First-principles data

Pd6AgBi (P4/mmm) was studied in DFT (LDA), where its N(E) within ~0.4 eV of E$_F$ equals 0.775 states/eV per atom.
Si substituting for Pd in PdIn (Pm-3m) (1 in 16) was studied in DFT-PBEsol, where its substitution energy E$_{sub}$ equals 2.39 eV.
Within DFT (LDA), Al-site Si (Si$_{Al}$) (13-fold site) in Rh$_2$CuAl$_8$ (No. 12) (1 in 24) (remark: doubtful: it includes the strain energy of another functional's geometry) is found to have a substitution energy E$_{sub}$ of 0.16 eV.
Te-site Mn (Mn$_{Te}$) (3-fold site) in GeAs$_2$Te$_4$ (No. 166) (1 in 16) was studied in DFT-HSE06 (remark: doubtful: the moment doesn't fit the electron count, so bands are partly filled on this k-mesh), where its calculated highest occupied to lowest unoccupied eigenvalue gap equals 0.000 eV, its total magnetic moment per cell equals 3.75 μB and its largest single-site spin moment (m$_{max}$) equals 4.298 μB.